C₃H₆NNaO₄ in P2₁/c | r²SCAN+rVV10 | hole effective mass along c: 2.5 m₀ | b-axis hole mass m_h,b: 11 m₀
ZnInAsSe in R3m | r²SCAN+rVV10 | m_h* (ab plane): 0.30 m₀ | hole effective mass along c: 1.9 m₀
Cs2GaH3P4O14 in P21/c | DFT-r2SCAN | b-axis hole mass m_h,b: 6.7 m₀ | hole effective mass m_h* at 24° to the [101] axis: 13 m₀ | m_h* (31° from a): 24 m₀
Tl₃SmHo₂S₆ in C2/m | r²SCAN+rVV10 | effective mass of holes along c*: 0.20 m₀ | hole mass along the a-axis: 0.59 m₀ | b-axis hole mass m_h,b: 0.59 m₀
Cs₂TiI₄ in Fmmm | r²SCAN+U+rVV10 | b-axis hole mass m_h,b: 2.0 m₀ | hole mass along the a-axis: 4.1 m₀
ZrSnTe₃ in Pnma | r²SCAN+rVV10 | b-axis hole mass m_h,b: 0.50 m₀ | hole mass along the a-axis: 0.85 m₀ | hole effective mass along c: 3.4 m₀
Rb₂CoSe₂ in Ibam | r²SCAN+rVV10 | hole effective mass along c: 1.2 m₀
K₄Nb₂S₁₁ in Pca2₁ | r²SCAN+rVV10 | b-axis hole mass m_h,b: 3.0 m₀ | hole effective mass along c: 18 m₀
LiCuPdCl6 in P42nm | DFT-r2SCAN | m_h* (ab plane): 3.1 m₀
CsBa₂IO₆ in R3̄ | DFT-r2SCAN | m_h* (ab plane): 2.3 m₀ | hole effective mass along c: 3.7 m₀
Li₂HfSe₃ in C2/m | DFT-r2SCAN | b-axis hole mass m_h,b: 0.50 m₀ | hole mass along the a-axis: 0.51 m₀ | effective mass of holes along c*: 1.9 m₀
HoP5 in P21/m | DFT-r2SCAN | m_h* (12° from a): 0.54 m₀ | b-axis hole mass m_h,b: 0.66 m₀ | hole effective mass at 12° from the normal to the ab plane: 1.5 m₀
SrGeWO6 in P312 | DFT-r2SCAN | m_h* (ab plane): 7.3 m₀ | hole effective mass along c: 3.6 m₀
Pa(HPO3)2 in P-3m1 | r²SCAN+rVV10 | hole effective mass along c: 34 m₀
Li₃Ca₂NpS₆ in C2/m | DFT-r2SCAN | effective hole mass along a direction tilted 2° from the c axis: 2.2 m₀ | b-axis hole mass m_h,b: 26 m₀
Sr₂Ir(OH)₈ in P2₁/c | DFT-r2SCAN | hole effective mass along c: 5.8 m₀ | b-axis hole mass m_h,b: 36 m₀